{"formula": "orthorhombic LaGa2Al4", "sg": "Cmmm", "xc": "LDA", "near-Fermi-level density of states (DOS, window half-width ≈ 0.2 eV) [states/eV per atom]": 0.539}
{"formula": "rhombohedral Ta5Nb2Co6", "sg": "R-3m", "case": "(10-11) surface plane, film thickness 4.2 Å", "xc": "PBEsol", "near-Fermi-level density of states (DOS, window half-width ≈ 0.2 eV) [states/eV per atom]": 1.298, "spin polarisation of the electronic states near the Fermi level [%]": -3.83, "largest single-site spin moment (m_max) [Bohr magnetons]": 0.619}
{"formula": "tetragonal RhNi4Cu4", "sg": "I4/mmm", "case": "(001) surface plane, film thickness 3.5 Å", "xc": "WC", "near-Fermi-level density of states (DOS, window half-width ≈ 0.2 eV) [states/eV per atom]": 1.390, "spin polarisation of the electronic states near the Fermi level [%]": -70.05, "largest single-site spin moment (m_max) [Bohr magnetons]": 0.827}
{"formula": "orthorhombic AgCu9", "sg": "Pmmm", "case": "(110) surface plane, film thickness 8.3 Å", "xc": "WC", "remark": "doubtful", "near-Fermi-level density of states (DOS, window half-width ≈ 0.2 eV) [states/eV per atom]": 0.364}
{"formula": "rhombohedral TaVCrC2", "sg": "R3m", "case": "(11-20) surface plane, film thickness 5.9 Å", "xc": "HISS", "near-Fermi-level density of states (DOS, window half-width ≈ 0.2 eV) [states/eV per atom]": 0.157, "spin polarisation of the electronic states near the Fermi level [%]": -41.35, "largest single-site spin moment (m_max) [Bohr magnetons]": 2.471}
{"formula": "tetragonal dimanganese boride", "sg": "I4/mcm", "case": "(100) surface plane, film thickness 5.0 Å", "xc": "r2SCAN", "near-Fermi-level density of states (DOS, window half-width ≈ 0.2 eV) [states/eV per atom]": 0.472, "spin polarisation of the electronic states near the Fermi level [%]": 17.35, "largest single-site spin moment (m_max) [Bohr magnetons]": 3.448}
{"formula": "orthorhombic MoCoNi2", "sg": "Cmcm", "case": "(001) surface plane, film thickness 4.1 Å", "xc": "PBEsol", "near-Fermi-level density of states (DOS, window half-width ≈ 0.2 eV) [states/eV per atom]": 0.738}
{"formula": "orthorhombic Au3Cu", "sg": "Pmmm", "case": "(110) surface plane, film thickness 6.1 Å", "xc": "PBEsol", "near-Fermi-level density of states (DOS, window half-width ≈ 0.2 eV) [states/eV per atom]": 0.377}
{"formula": "monoclinic ZrTiSe2Te2", "sg": "P2/m", "xc": "r²SCAN+SOC", "near-Fermi-level density of states (DOS, window half-width ≈ 0.2 eV) [states/eV per atom]": 0.237}
{"formula": "rhombohedral In5Te2Se2S", "sg": "R3m", "xc": "SG4", "near-Fermi-level density of states (DOS, window half-width ≈ 0.2 eV) [states/eV per atom]": 0.419}
{"formula": "TiTaW2", "sg": "Imm2", "xc": "LDA", "near-Fermi-level density of states (DOS, window half-width ≈ 0.2 eV) [states/eV per atom]": 0.926, "average Fermi velocity [10⁵ m/s]": 4.162}
{"formula": "monoclinic MoVS3Se", "sg": "Pm", "case": "two-dimensional structure, 2 ML", "xc": "HSE06+D3(BJ)", "near-Fermi-level density of states (DOS, window half-width ≈ 0.2 eV) [states/eV per atom]": 0.334}
{"formula": "monoclinic Y3Se2S2", "sg": "C2/m", "case": "(001) surface plane, film thickness 13.6 Å", "xc": "BEEF-vdW", "near-Fermi-level density of states (DOS, window half-width ≈ 0.2 eV) [states/eV per atom]": 0.280}
{"formula": "Mg6Ir2Rh", "case": "(0001) film, about 8 Å thick (on the ordered crystal's own axes), with In for the outermost Mg", "xc": "HISS", "near-Fermi-level density of states (DOS, window half-width ≈ 0.2 eV) [states/eV per atom]": 0.190}
{"formula": "Zr2AuC", "sg": "Cmcm", "case": "(100) surface, 4.9 Å film", "xc": "PBEsol", "near-Fermi-level density of states (DOS, window half-width ≈ 0.2 eV) [states/eV per atom]": 0.736}
{"formula": "YAg8", "sg": "I4/mmm", "case": "(110) surface, 12.4 Å film", "xc": "r²SCAN+SOC", "near-Fermi-level density of states (DOS, window half-width ≈ 0.2 eV) [states/eV per atom]": 0.434}